{"formula": "NdNiBi", "sg": "F-43m", "xc": "r2SCAN", "atomic volume [Å³/atom]": 24.1}
{"formula": "FeNiCl6", "sg": "P-31m", "xc": "vdW-DF-cx", "DOS within ~0.2 eV of E_F [states/eV per atom]": 0.714, "spin polarization P close to the Fermi level [%]": 65.91, "largest atomic spin magnetic moment [μB]": 3.614}